DFT-HSE06 predicts that Sn incorporated on the Si sublattice (Sn_{Si}) in β-Si₃N₄ [P6₃/m] (charge -1, spin 1/2, about Cs symmetry, nucleus: N with 2 Si at 1.68 Å and 1 Sn at 2.03 Å, 2.03 Å from the atom with the most spin) (remark: this charge is never the stable one) has a principal ¹⁴N hyperfine value (smallest in size) of 46.9 MHz, a principal ¹⁴N hyperfine value (middle in size) of 47.1 MHz, a principal ¹⁴N hyperfine value (largest in size) of 72.5 MHz and a core-polarization part of the isotropic ¹⁴N hyperfine coupling of -7.78 MHz.